Computed values

Crystal; Space group; Method; Result
CoRb2Te3O12; R-3m, No. 166; r²SCAN; volume 13.8 Å³/atom
Y3Mg3AuZn2; P-62m; r²SCAN; "field gradient Vzz (Au) 6.06 ×10²¹ V/m²; field gradient's asymmetry (Au) 0.00; quadrupole coupling size (Au) 80.1 MHz; highest NQR line (Au) 40.0 MHz"